r2SCAN predicts that a film of Y3Si5 on AlGaAs2(001) has an interface energy of -0.275 J/m².
r2SCAN gives a film of Pd2Si on Ga2AsSb(001) an interface energy of 0.726 J/m².
r2SCAN gives a film of Gd3Si5 on SiGe(110) an interface energy of 0.723 J/m².
r2SCAN predicts that a film of Sn on InAlAs2(110) has an interface energy of 0.442 J/m².